First-principles data

* KZnHgAlS₄ (space group C2): r²SCAN+D3(BJ)+SOC orientationally averaged effective hole mass (harmonic average) 1.495 m₀
* Cu₂HgPbS₄ (space group I-42m), +1% biaxial strain parallel to (001): DFT-HSE06 minimum optical phonon frequency ω_min at the Γ point (imaginary modes negative) 46.93 cm⁻¹
* stannite-type CZGS, under uniaxial strain of +1.6% in the [001] direction: DFT-HSE06 ⟨ε_⊥⟩ -0.564 %
* Sn3GeS2Se6 (space group Pm): HSE06+D3(BJ) theoretical band gap 0.9 eV
* Na₂CaHfTe₄ (space group P2/m): PET-OMAD-S (machine-learned potential) enthalpy of formation -1.1 eV atom⁻¹
* WS₂ (tungsten disulphide) (space group R-3m): optB88-vdW D(E) averaged from about 0.2 eV below to about 0.2 eV above E_F 0.399 states/eV per atom, average band velocity magnitude at E_F 4.389 10⁵ m/s
* Ga4TeS3 (space group P3m1): rVV10 volume 25 Å³/atom
* SrZn₂P (space group I-4m2): DFT-HSE06 D(E) averaged from about 0.2 eV below to about 0.2 eV above E_F 0.274 states/eV per atom, average band velocity magnitude at E_F 6.764 10⁵ m/s
* RuPdP (space group F-43m): DFT-PBEsol bulk modulus 237 GPa
* Zn₄S₃Te (space group Cm): PET-MAD-S 1.6 (machine-learned potential) enthalpy of formation -0.9 eV atom⁻¹
* Ru₂CuNi (space group P4mm), constrained to the Ru₂PtNi lattice: DFT-r2SCAN bulk resistivity × MFP, basal plane 5.481 10⁻¹⁶ Ω m², ρ × λ parallel to the c axis 9.796 10⁻¹⁶ Ω m²
* Fr₂TlInCl₆ (space group Fm-3m): DFT-r2SCAN mean electronic dielectric constant ε_∞ 3.153, static refractive index n(0) averaged over directions 1.776, double refraction (n_e − n_o) 0.000